Computed values

Crystal & Symmetry & Theory & Remark & Formation energy per atom [eV/atom] \\
\hline
Fe₅Pt₃Ni₄ & Pm & LDA & doubtful: it includes the strain energy of another functional's geometry & -0.07 \\